Compound	Space group	System	Functional	Remark	Result	experimental value
Ba2 O6 Sn1 Zr1	P4/mmm, tetragonal	-	PBEsol	-	static dielectric constant 34.8	-
Cd3 Se2 Te2 Zn1	Amm2, orthorhombic	-	r2SCAN	without LO-TO splitting	highest zone-center phonon 178 cm⁻¹	-
Ru2AgCu3	Amm2	at 3 GPa	BEEF-vdW	-	volume 13.8 Å³ per atom	-
Al2 Mg1 Sr1 Zn1	I-4m2, tetragonal	-	v2-sregTM	-	density of states within about 0.2 eV of the Fermi level 0.445 states/eV per atom	-
Ca1 H4 K1 Rb1	I4mm, tetragonal	sheared by +5.4% between the [001] and [100] axes	revTPSS	-	energy relative to the unstrained cell 2.179 meV/atom; shear stress 0.650 GPa	-
In2Ga5P4As3	Cm	-	PET-OMAD-S (machine-learned potential)	without LO-TO splitting	highest zone-center phonon 354 cm⁻¹	-
Au3 Cu3 Hf3 Ti1 Zr2	Cmm2, orthorhombic	-	HSE06	-	computed band gap 0.00 eV	-
As1 Ge1 Ti1	P4/nmm, tetragonal	-	PBEsol	-	bulk modulus 126 GPa	-
Ag2 Ba1 Ge3	P6/mmm, hexagonal	-	r2SCAN	doubtful	density of states within about 0.2 eV of the Fermi level 0.421 states/eV per atom	-
BiTeF	P63mc	+2% biaxial strain in the (0001) plane, other dimensions held	PBE0-1/3+SOC	without LO-TO splitting	highest zone-center phonon 208 cm⁻¹	-
Ca3 O8 Ta2	R-3m, rhombohedral	-	PBEsol	-	lowest optical phonon at the zone centre (negative if imaginary) -83.37 cm⁻¹; mean electronic relative permittivity 3.692; long-wavelength refractive index (mean over directions) 1.921; birefringence (extraordinary less ordinary index) 0.042	-
Al1 Na1 O6 Pb1 Sn1	R3, rhombohedral	-	PBEsol	doubtful	mean electronic relative permittivity 5.381; long-wavelength refractive index (mean over directions) 2.320	-
BaAgAl3	I4mm	on the lattice of BaAgGa3	vdW-DF-C09	-	density of states within about 0.2 eV of the Fermi level 0.475 states/eV per atom	-
rubidium iodate (RbIO3)	Pmn21, orthorhombic	-	PBEsol	-	lowest optical phonon at the zone centre (negative if imaginary) 25.94 cm⁻¹	-
Mn2 Sc1 Si2	I4/mmm, tetragonal	constrained to the DyMn2Si2 lattice	r2SCAN	doubtful; without LO-TO splitting	highest zone-center phonon 377 cm⁻¹	-
F5 Sr1 Ti1	C2/c, monoclinic	-	HSE06	-	largest spin moment on one atom 0.764 μB	-
Ag1 In1 Mn1 Zn1	P4mm, tetragonal	-2.25% [110] uniaxial strain	HSE06	doubtful: it relaxed to a cell whose proportions differ from the given one's by over 8%	density of states within about 0.2 eV of the Fermi level 0.281 states/eV per atom; spin polarisation near the Fermi level -15.53 %; largest spin moment on one atom 4.274 μB; energy relative to the unstrained cell 2.308 meV/atom; uniaxial stress, positive in tension -1.839 GPa	-
zinc cyanamide (ZnCN2)	R-3m, rhombohedral	-	TASK	-	electron effective mass 0.68 electron masses	-
InAl3PAs3	Pmm2	-	TASK	-	computed band gap 2.21 eV	-
Pd4 Si1	Cmmm, orthorhombic	-	r2SCAN	-	lattice constant a 3.983 Å; lattice constant b 9.826 Å; lattice constant c 3.872 Å; density 9.944 g/cm³; mean distance to the nearest neighbour 2.418 Å	Pd4 Si1 (triclinic, P-1): density = 10.67 g/cm³ (calculated from X-ray cell)
RaInO6I	P312	-	LDA	-	formation energy -1.77 eV per atom	-
Ni4 Pd1 Pt1	F-43m, cubic	-	PBEsol	doubtful	magnetic moment 0.52 μB per atom	-
Al1 As2 In2 Sb1	P3m1, trigonal	-	PBEsol	-	shear modulus (Hill average) 24.99 GPa; Young's modulus (Hill average) 64.91 GPa; elastic constant C11 89.87 GPa; elastic constant C12 37.87 GPa; elastic constant C13 31.15 GPa; elastic constant C33 103.5 GPa	-
Ag4 Cs1 K1 Rb2 S4	C2/m, monoclinic	-	HSE06	-	formation energy -0.73 eV per atom	-
Hf1 N2 Nb1	Pmm2, orthorhombic	-	PBEsol	-	density of states within about 0.2 eV of the Fermi level 0.533 states/eV per atom; mean Fermi velocity 3.397 10⁵ m/s; shear modulus (Hill average) 182.6 GPa; Young's modulus (Hill average) 452.9 GPa; Drude plasma energy (mean over directions) 4.129 eV; resistivity times mean free path, ρλ (mean over directions) 11.29 10⁻¹⁶ Ω m²	-
HHgCl3	P-1	-	HSE06+D3	-	lowest optical phonon at the zone centre (negative if imaginary) 18.64 cm⁻¹	-
Mo1 Pd1 Zr2	Fm-3m, cubic	-	r2SCAN	-	volume 18.3 Å³ per atom	-
Cl3 Fr1 Mn1	P63/mmc, hexagonal	-	r2SCAN	not the ground state	formation energy -1.94 eV per atom	-
Al1 Cd1 Cu1 Te3	Cm, monoclinic	-	HISS	-	computed smallest direct gap 1.895 eV	-
Mg4 Ni1 Rh1	Cmmm, orthorhombic	-	PET-OMat-S (machine-learned potential)	-	lowest optical phonon at the zone centre (negative if imaginary) 119.3 cm⁻¹	-
S5 Te1 W3	Cm, monoclinic	-	rVV10	without LO-TO splitting	highest zone-center phonon 398 cm⁻¹	-
Pt3VSe2Te6	P3m1	-	r2SCAN+SOC	-	magnetic moment 0.12 μB per atom	-